NbNaO2 (space group P63/mmc) | DFT-r2SCAN | mass density: 5.65 g/cm³ | energy above the convex hull of competing phases: -90 meV/atom | crystal binding energy relative to isolated atoms: 5.76 eV per atom
TaTiSc3 (space group Pnma) | DFT-r2SCAN | signed spin polarisation of the current (majority +, minority −): 0.00 % | smallest principal plasma frequency: 0.93 eV | intraband plasma frequency maximised over crystal directions: 1.90 eV | ρ × λ: 44.2 10⁻¹⁶ Ω m² | ρλ along the best axis: 26.8 10⁻¹⁶ Ω m² | highest ρλ among the transport axes: 97.2 10⁻¹⁶ Ω m²
SrNaGe2O6 (space group Fm-3m), (221) surface | r2SCAN+rVV10 | WF: 5.5 eV
Pa2CBi (space group R-3m) | DFT-r2SCAN | formation energy per atom: -0.4 eV per atom